DFT results

Cs₂Na₃LiAs₂ (cesium sodium lithium arsenide) in Pm, #6, Mg_Na defect (next to 3 As, 1 Li and 2 Na), substituted fraction x = 1/12; r2SCAN+rVV10; substitution energy: 0.45 eV
Ga₃Al₃P₄As₂ in P4̄m2, #115, Hg_Ga defect (next to 4 As), substituted fraction x = 1/12; DFT (PBEsol); substitution energy: 1.53 eV
Y₂HfPt₃Si₄ (yttrium hafnium platinum silicide) in P4̄m2, #115, Au_Pt defect (8-fold site), substituted fraction x = 1/9; DFT (r2SCAN); substitution energy: 1.19 eV
AgInHfS4 in Imma, Pb substituting for In, 1 in 4; vdW-DF2; substitution energy: 0.63 eV
Sr-Ca-Pt compound SrCa₂Pt₉ in R3̄m, #166, Zr_Sr defect, substituted fraction x = 1/4; MACE-MPA-0 (machine-learned potential); substitution energy: 0.57 eV
Ba-Sn-Bi compound Ba₅Sn₂Bi in Fmmm, #69, P_Bi defect, substituted fraction x = 1/4; DFT (PBEsol); substitution energy: 0.59 eV
Ru2B3 in P63/mmc, Al substituting for B (6-fold site), 1 in 24; optB86b-vdW (remark: doubtful: it includes the strain energy of another functional's geometry); substitution energy: 1.56 eV
Cu₃AsS₄ in I4̄2m, #121, Si_As defect, substituted fraction x = 1/4; DFT (PBEsol); substitution energy: -1.98 eV
GaAl3As2Sb2 in P3m1, Hg substituting for Ga, 1 in 4; DFT (LDA) (remark: doubtful: it includes the strain energy of another functional's geometry); substitution energy: 0.80 eV
W-Mo-Ni compound WMoNi₂ in P4/mmm, #123, substitutional vanadium on the tungsten site, substituted fraction x = 1/8; PET-OMat-S (machine-learned potential); substitution energy: -0.57 eV
Pt-Ag compound Pt₇Ag₅ in P2/m, #10, Au_Ag defect (next to 5 Ag and 7 Pt), substituted fraction x = 1/10; DFT (r2SCAN); substitution energy: -0.05 eV
Pt9Zn2Sn in P4/mmm, Ni substituting for Pt (site 1 of 4), 1 in 18; MACE-MPA-0 (machine-learned potential); substitution energy: 0.14 eV